We ran r2SCAN on Ba2La2MgIr2O12 in R-3 and found that its calculated band gap E_g is 0.93 eV.
When FeBi2O5 in P1, #1 is calculated with r2SCAN+U+rVV10, the volume is 13.3 A^3/atom.